First-principles data

PbYBiZrO6 (space group R3), (0001) surface by r2SCAN+rVV10 (remark: may be polar) → surface energy σ 1.2 J/m2
CoNiB (space group Fmmm, orthorhombic), (101) surface plane by DFT-r2SCAN → surface energy σ 2.6 J/m2
TlSn₄ (space group R-3m, rhombohedral), (10-11) surface plane by DFT-r2SCAN → surface energy σ 0.4 J/m2
Sn₇Te₂Cl₁₀ (space group P1, triclinic), (010) surface plane by r2SCAN+rVV10 → surface energy σ 0.2 J/m2